Task: estimate the r2SCAN ΔSCF on r2SCAN+rVV10 geometries result for a surface Si atom (bonded to 3 Si, and to Ti of the adsorbate; 0.4 Å below the adsorbate-free surface's top heavy atom) beside intact adsorbed TiI4 on clean Si(100)-p(2×2) with buckled dimers (adsorbate coverage of 0.85 per nm²) (remark: its lab check passed, but had no case like this; at best metastable, as a reacted form is lower).
Answer: Si 2p3/2 core-level shift excluding final-state screening, relative to the same line of the substrate -0.34 eV

Task: estimate the r2SCAN ΔSCF on r2SCAN+rVV10 geometries result for a surface Si atom (bonded to Cl, Si and 2 Ge, and to N of the adsorbate; 1.7 Å below the adsorbate-free surface's top heavy atom) beside intact adsorbed Hf(NMe2)4 on chlorine-passivated Si₀.₅Ge₀.₅(100)-2×1 surface (one Cl on each dimer atom) (adsorbate coverage of 0.82 per nm²) (remark: its lab check passed, but had no case like this; one random arrangement of the alloy; at best metastable, as a reacted form is lower).
Answer: Si 2p3/2 core-level shift excluding final-state screening, relative to the same line of the substrate 1.04 eV